Calculations on MoO2Cl2 adsorbed on GaN(10-10) whose surface Ga and N atoms each bind a single F and a single H, respectively (coverage 1.01 per nm², intact) with r²SCAN+rVV10 (remark: at best metastable, as a reacted form is lower in r2SCAN+rVV10) yield a shortest interfacial Mo-F bond, adsorbate Mo to substrate F of 2.37 angstrom, a smallest H-acceptor separation among surface-donated N-H···Cl hydrogen bonds of 2.45 angstrom, a largest Δd(Mo-Cl) on adsorption of 0.113 angstrom and a largest Δd(Mo-O) on adsorption of -0.006 angstrom.